crystal & symmetry & case & theory & remark & result & expt. \\
\hline
rhombohedral ordered HgSi$_{0.5}$Ge$_{0.5}$O$_{3}$ & R$\bar{3}$, #148 & - & DFT (r2SCAN) & - & formation energy from the elements -1.38 eV atom⁻¹ & - \\
monoclinic Pt$_{2}$NiCu$_{3}$ & C2/m, #12 & iron incorporated on the platinum sublattice (Fe$_{Pt}$), sublattice concentration 1/12 & DFT (r2SCAN) & - & energy of substitution 0.31 eV & - \\
(100) monoclinic Na$_{2}$ZnPH surface & P2$_{1}$/m, #11 & 12.0-Å-thick slab & HISS & - & conduction band minimum below the vacuum level 0.87 eV & - \\
rhombohedral Mg$_{4}$Pd$_{3}$Au & R$\bar{3}$m, #166 & neutral palladium-site vacancy (V$_{Pd}$) (site 2 of 2), 32-atom host supercell, chemical potentials taken from the elemental phases & hybrid DFT (HSE06) & doubtful: it includes the strain energy of another functional's geometry & formation enthalpy 1.63 eV & - \\
rhombohedral Sr$_{4}$IrO$_{6}$ & R$\bar{3}$c, #167 & manganese incorporated on the iridium sublattice (Mn$_{Ir}$), sublattice concentration 1/4 & r2SCAN+rVV10 & - & total spin moment m$_{s}$ of the cell 6 Bohr magnetons; largest on-site spin moment 2.680 Bohr magnetons & - \\
(010) monoclinic Y$_{6}$SbTe$_{3}$S$_{2}$ surface & C2/m, #12 & 18.5-Å-thick slab & DFT (r2SCAN) & - & nearest-neighbor distance averaged over all atoms 2.869 Å; slab thickness d between the centres of the outermost atoms 17.10 Å; minimum atomic pair distance r$_{min}$ 2.742 Å & - \\
tetragonal VNi$_{8}$ & I4/mmm, #139 & - & DFT (PBEsol) & - & formation energy from the elements -0.14 eV atom⁻¹ & - \\
(100) tetragonal ordered PbS$_{0.2}$Se$_{0.8}$ surface & I4/m, #87 & 9.6-Å-thick slab & N12 & doubtful: it includes the strain energy of another functional's geometry & surface energy γ 0.21 J m-2 & - \\
monoclinic lutetium niobate (LuNbO$_{4}$) & C2/m, #12 & - & hybrid DFT (HSE06) & - & calculated minimum direct band gap 5.448 eV & - \\
Cd3Zn2SeTe4 & R3m & (11-20) surface, 6.6 Å film & DFT (PBEsol) & - & surface energy γ 0.30 J m-2 & - \\
monoclinic MnTe$_{2}$S$_{6}$ & C2/m, #12 & freestanding sheet, 1L & rVV10 & - & formation energy from the elements -0.14 eV atom⁻¹ & - \\
monoclinic barium metavanadate (BaV$_{2}$O$_{6}$) & C2/m, #12 & - & hybrid DFT (HSE06) & doubtful: it includes the strain energy of another functional's geometry & formation energy from the elements -2.66 eV atom⁻¹ & BaV2O6 (C222): formation enthalpy -2282 kJ/mol (298 K) \\
orthorhombic Ir$_{2}$Ni$_{5}$Ga & Fmmm, #69 & - & optB88-vdW & - & DOS near E$_{F}$ (about ±0.4 eV) 1.326 states/eV per atom & - \\
(010) monoclinic ordered Hg$_{0.75}$Zn$_{0.25}$S surface & Cm, #8 & 8.1-Å-thick slab & DFT (r2SCAN) & - & ionization potential (IP) 5.94 eV & - \\
tetragonal YRh$_{2}$Zn$_{2}$ & P4/mbm, #127 & - & HISS & - & DOS near E$_{F}$ (about ±0.2 eV) 0.219 states/eV per atom & - \\
monoclinic Pt$_{3}$TeS$_{2}$Se$_{3}$ & Cm, #8 & - & r2SCAN+D3(BJ) & - & lattice constant a 12.36 Å; b 3.721 Å; cell parameter along the c axis 8.306 Å; calculated density 8.895 g/cm^3; nearest-neighbor distance averaged over all atoms 2.471 Å; ∠(a, c) of the conventional cell 97.84 deg & - \\